Ti substituting for Ni at the (111) twin boundary in MnP-type NiSi, one solute atom per 1.14 nm² / RPBE (remark: not checked against measurements) / energy change on moving the solute from a substitutional site in bulk NiSi to the most stable segregation site -1.31 eV
Al in place of Si at the Pnma NiSi(010)–2L graphene coincidence interface, most compressed Si site substituted, 1 solute/1.13 nm², supercell of 4:21 surface cells, relative rotation 12.6°, strain in graphene 2.4% and 1% / r2SCAN+rVV10 (remark: not checked against measurements; an idealized interface, with no sites tried inside the graphene) / energy change on moving the solute from a substitutional site in bulk NiSi to the segregation site 0.08 eV
Al on the Ni site at the Pnma NiSi(010)/Ta-terminated WC-type TaN(0001) coincidence interface, substituting on the most compressed Ni site, one solute atom per 1.42 nm², matched at 5:19 surface cells, rotated by 7.4°, TaN strained by 3.5% and -3% / DFT (r2SCAN) (remark: not checked against measurements; an idealized interface, with no sites tried inside the TaN) / energy change on moving the solute from a substitutional site in bulk NiSi to the segregation site -0.70 eV